Crystal, Symmetry, System, Method, Remark, Result, expt.
Sc2TeSe, P-6m2, +4.5% uniaxial strain along [0001], SG4, -, DOS within ~0.2 eV of EF 0.875 states/eV per atom; Fermi-surface average of vF 3.022 10⁵ m/s; strain energy Es 9.459 meV/atom; σ_uniaxial (tensile > 0) 2.829 GPa, -
BeCd2ZnSe4, #160, -, HSE06, -, calculated lowest direct bandgap 1.918 eV, -
SrAcInO4, #107, -, HLE16, -, mean electronic dielectric constant ε∞ 3.719; static refractive index n(0) averaged over directions 1.929; birefringence n∥ − n⊥ relative to the optic axis 0.059, -
AgCu2PS4, #31, uniaxial [010] strain of +0.8%, r²SCAN, -, d_max from Cu to its first coordination shell 2.315 Å; average transverse strain -0.250 %, -
BaSrCa2P2O, #107, -, HSE06, without LO-TO splitting, top zone-centre optical mode 380 cm-1, -
Al2GeTe, #122, -, LDA, -, E_form -0.17 eV atom⁻¹, -
La3P2, #12, -, r²SCAN+D3(BJ)-ATM, -, DOS within ~0.4 eV of EF 0.753 states/eV per atom, -
CsSnGaF6, #1, uniaxial [001] strain of -2.4%, LDA, -, average volume per atom 16.6 Å^3/atom, -
TiTaCu2, P-6m2, -, optB88-vdW, -, DOS within ~0.2 eV of EF 1.021 states/eV per atom, -
ThO2, Fm-3m, -2.25% uniaxial strain along [111], GGA-PBEsol, -, "lowest zone-center optical phonon frequency (negative if imaginary) 281.9 cm-1; directionally averaged lattice thermal conductivity κL at 300 K 19.10 W/mK; lattice thermal conductivity perpendicular to the c axis at 300 K 18.37 W/mK; c-axis lattice thermal conductivity at 300 K 20.56 W/mK; κl,avg (300 K, no isotope scattering) 19.12 W/mK", "unstrained ThO2 (Fm-3m): thermal conductivity 10 W/(m K), thermal conductivity 13 W/(m K) (300 K); unstrained ThO2 (cubic, Fm-3m): thermal conductivity 10 W/(m K) (ceramic, 293 K)"
wurtz-stannite Ag2ZnSiS4, -, "(001) in-plane biaxial strain of +2%, no out-of-plane cell relaxation", GGA-PBEsol, doubtful, ε(0) 9.6, -
BaCaCuGa, #160, -, HSE06, -, E_form -0.24 eV atom⁻¹, -
ScNbMn2, P4/mmm, -, r²SCAN+rVV10, -, average volume per atom 17.3 Å^3/atom, -
SrGa2Se2Te2, Cccm, on the lattice of BaGa2Se2Te2, HISS, -, calculated energy band gap 2.24 eV, -
Ca3SbBr3, #221, -, MACE-MPA-0 (machine-learned potential), -, GH 21.36 GPa; VRH Young's modulus 52.78 GPa; elastic stiffness constant C11 78.69 GPa; elastic stiffness constant C12 10.50 GPa; elastic stiffness constant C44 15.48 GPa; Poisson's ratio νH in the Hill approximation 0.235, -
KSrTlCl6, #149, -, MACE-MPA-0 (machine-learned potential), -, B0 17 GPa, -
PdNiAgIn2, #156, -, HSE06, without LO-TO splitting, top zone-centre optical mode 217 cm-1, -
InGa3As2Sb2, #38, -, r²SCAN, -, E_form -0.28 eV atom⁻¹, -
NiAgTe, #129, -, LDA, -, average volume per atom 17.3 Å^3/atom, -
ordered PbS0.25Se0.75, #166, -, r²SCAN, -, average volume per atom 28.7 Å^3/atom, -
ZrCdGa2, P4/mmm, -, GGA-PBEsol, doubtful, Fermi-surface average of vF 7.644 10⁵ m/s, -
CsSnFBr2, P21/m, at 6 GPa, LDA, -, calculated lowest direct bandgap 2.722 eV, -
GaAl3AsSb3, #38, -, rev-vdW-DF2, -, "GH 29.36 GPa; VRH Young's modulus 73.89 GPa; Poisson's ratio νH in the Hill approximation 0.259; HV (empirical estimate) 4.433 GPa; longitudinal wave speed cL in a polycrystal 4.581 km s⁻¹; speed of sound (shear waves, polycrystal) 2.614 km s⁻¹", -
Nb3Rh, #223, under biaxial strain of +1% in the (111) plane, MACE-MPA-0 (machine-learned potential), -, lowest zone-center optical phonon frequency (negative if imaginary) 99.69 cm-1, -
TiV2Si2C5, #156, -, PET-MAD-S 1.6 (machine-learned potential), -, average volume per atom 11.3 Å^3/atom, -
BaMg2InGa, I4mm, -, GGA-PBEsol, -, average volume per atom 27.0 Å^3/atom, -
Sr3CaO4, Cmmm, -, MACE-MPA-0+D3(BJ) (machine-learned potential), -, "GH 63.56 GPa; VRH Young's modulus 155.4 GPa; Poisson's ratio νH in the Hill approximation 0.223; longitudinal wave speed cL in a polycrystal 6.170 km s⁻¹; speed of sound (shear waves, polycrystal) 3.684 km s⁻¹; elastic-constant Debye temperature TD 479.1 K", -
AsGaO2S, P4mm, -, LDA, -, calculated energy band gap 1.06 eV, -
half-Heusler HfIrSb, -, -, r²SCAN, without LO-TO splitting, top zone-centre optical mode 177 cm-1, -
InGa2AlP4, #156, -, HSE06, doubtful: it includes the strain energy of another functional's geometry, E_form -0.49 eV atom⁻¹, -
Be3HgTe4, #215, -, PET-OMAD-S (machine-learned potential), -, average volume per atom 25.0 Å^3/atom, -
MgSnSeO6, #149, -, DD-RSH-CAM, -, calculated lowest direct bandgap 5.650 eV, -